Simulation summary

DFT (r2SCAN) gives Ca3InP3 (Pnma, No. 62) a hydrostatic pressure coefficient of the energy gap of -28.2 meV/GPa, a calculated dE_g/d ln V of 1.43 eV, a calculated rate of change of the minimum vertical gap with the natural logarithm of volume of 1.43 eV and a bulk modulus of 50.9 GPa.

DFT (r2SCAN) predicts that Rh4SnGe3 (Pm) has a germanium 4s occupation number per atom of 1.4, an EF-referenced center of mass of the occupied Ge 4s partial DOS of -8.91 eV, a germanium 4p occupation number per atom of 2.6 and an EF-referenced center of mass of the occupied Ge 4p partial DOS of -3.60 eV.

DFT (r2SCAN) gives Y5O4(SeO3)2Cl3 (C2/m) a CBM effective mass of 1.80 m_0.

r2SCAN+U+rVV10 predicts that ordered Rb0.5Na0.5NiCl4 (R-3, No. 148) has an average Bader volume per Rb atom of 28.2 Å^3, an average Bader volume per Na atom of 9.3 Å^3, an average Bader volume per Ni atom of 11.2 Å^3 and an average Bader volume per Cl atom of 31.3 Å^3.

DFT (r2SCAN) predicts that Ag5Zn2In2 (P-1, No. 2) has an average Bader volume per Ag atom of 18.6 Å^3, an average Bader volume per Zn atom of 14.7 Å^3 and an average Bader volume per In atom of 19.4 Å^3.

DFT (r2SCAN) gives Sc3MgO (Cm, No. 8) a ρλ along the worst axis of 43.3 ×10⁻¹⁶ Ω m² and a transport spin polarization Pt of 25 %.

hybrid DFT (HSE06) predicts that NaBeZnAs2 (C2/m, No. 12) has a calculated minimum direct energy gap of 1.18 eV and a calculated E_gap with SO coupling of 0.78 eV.

r2SCAN + spin-orbit coupling gives K3Cr(PO4)2 (C2/m, No. 12) an anisotropy constant K of 0.033 MJ/m³ and a MCA energy of 0.038 meV per magnetic atom.

r2SCAN+rVV10 predicts that Ag7Te5 (C2/m, No. 12) has a V/N of 24.7 Å³/atom.

r2SCAN+rVV10 gives HgFeCl14 (C2, No. 5) a Néel temperature of 1.8 K, a magnetic transition temperature from mean-field theory (MFT) of 4.6 K, a paramagnetic Curie–Weiss temperature of -3.7 K, a magnon bandwidth W of 0.65 meV, a maximum spin-wave velocity of 0.61 km/s and a minimum spin-wave velocity of 0.13 km/s.

DFT (r2SCAN) gives La2PtIn3 (P63/mmc, No. 194) a free-carrier plasma frequency of 3.29 eV, a root-mean-square Fermi velocity of 4.70 ×10⁵ m/s, a ρ0λ product of 23.0 ×10⁻¹⁶ Ω m², a minimum plasma frequency of 3.03 eV, a maximum plasma energy ħω_p of 3.76 eV and a ρλ along the most favorable axis of 15.1 ×10⁻¹⁶ Ω m².

r2SCAN+rVV10 gives Ca2AuTe (Cmcm, No. 63) a mean Bader charge on calcium atoms of 1.44 e, a mean Bader charge on gold atoms of -1.39 e and a mean Bader charge on tellurium atoms of -1.49 e.

r2SCAN+rVV10 gives C8H15Cl3N2O4 (P21, No. 4) a carbon 2p occupation number per atom of 2.6, an occupied C 2p band center relative to the valence band maximum of -4.70 eV, a hydrogen 1s occupation number per atom of 0.6, an occupied H 1s band center relative to the valence band maximum of -5.32 eV, an oxygen 2p occupation number per atom of 4.7 and an occupied O 2p band center relative to the valence band maximum of -2.47 eV.

DFT (r2SCAN) gives VMoSi (P-62m, No. 189) a CIE L* of 80, a colour parameter a* of 6, a b* (CIELAB color) of 4 and a chroma C* of 7.

DFT (r2SCAN) gives AgAl2 (Pmmn) a silver electric field gradient (Vzz) of 1.05 ×10²¹ V/m² and an asymmetry parameter of the electric field gradient at Ag of 0.81.

DFT (r2SCAN) predicts that Ti4MnRu3 (P4/mmm, No. 123) has a reflectance at 450 nm of 56 %, a reflectance at 550 nm of 56 %, a reflectance at 633 nm of 56 % and a reflectance at 650 nm of 56 %.

DFT (r2SCAN) predicts that Ca5Ni3 (I4/mcm, No. 140) has a B0 of 38 GPa.

DFT (r2SCAN) predicts that CaInSn (P21/c, No. 14) has a CIE L* of 83, a colour parameter a* of -2, a b* (CIELAB color) of -2 and a chroma C* of 2.

DFT (r2SCAN) gives Zr3SnS (Pnma, No. 62) (remark: metallic, and in good metals electrons carry most of the heat) a K/μ of 2.01, a speed of sound (longitudinal) of 5.49 km/s, a vt of 3.00 km/s, a Debye velocity of 3.35 km/s, a θD of 363 K and a minimum lattice contribution to the thermal conductivity of 0.85 W m-1 K-1.

DFT (r2SCAN) predicts that PbO2 (I4/m, No. 87) has a ΔEf of -0.89 eV per atom. Experiment gives PbO2 (P42/mnm) a formation enthalpy of -66.3 kcal/mol (298 K).

DFT (r2SCAN) gives BaRhGe3 (I4mm, No. 107) a density of states at the Fermi energy of 0.35 per eV per atom.

r2SCAN+rVV10 gives CsGa3S5 (P21/c, No. 14) a me* (DOS) of 0.39 m_0, an effective density of states in the conduction band at 300 K of 6e+18 cm^-3, a ΔE to next CB of 0.19 eV, an effective mass of a hole (m*h) of 3.6 m_0, a hole DOS effective mass of 4.1 m_0 and an effective density of states in the valence band at 300 K of 2.1e+20 cm^-3.

hybrid DFT (HSE06) predicts that Li4P4O8N4H4·4H2O (P-1) has a calculated minimum direct energy gap of 6.32 eV and a calculated E_gap with SO coupling of 6.32 eV.

DFT (r2SCAN) predicts that CsMgAsO4 (R-3, No. 148) has a B0 of 49 GPa.

r2SCAN+U predicts that Y2CoTiO6 (P21/c, No. 14) has a magnetization M of 0.00 μB per atom.

DFT (r2SCAN) predicts that La2NiN3 (Immm, No. 71) has a μ_Ni of 0.38 Bohr magnetons.

DFT (r2SCAN) gives the 119Sn Mössbauer parameters of La4GaSn3 (Pmm2, No. 25) a ⟨δ⟩ relative to CaSnO3 or SnO2 of 1.93 mm/s.

r2SCAN+rVV10 predicts that C6H16O4SSn (P-1) has an elastic stiffness constant C24 of 0.5 GPa, an elastic stiffness constant C25 of 0.2 GPa, an elastic stiffness constant C26 of 0.7 GPa, an elastic stiffness constant C34 of -2.4 GPa, an elastic stiffness constant C35 of 0.2 GPa and an elastic stiffness constant C36 of -0.1 GPa.

DFT (r2SCAN) predicts that BaAu2Ge2 (I4/mmm, No. 139) has a V/N of 23.3 Å³/atom.

r2SCAN + spin-orbit coupling predicts that NaCdBr3 (R-3) has a r²SCAN energy gap with spin-orbit interaction of 3.51 eV.

DFT (r2SCAN) gives ScTaC2 (R-3m) a CIE L* of 72, a colour parameter a* of 0.00, a b* (CIELAB color) of 3 and a chroma C* of 3.

r2SCAN+rVV10 predicts that Na2AsBr5 (C2) has a ΔE(VB1–VB2) of 0.31 eV.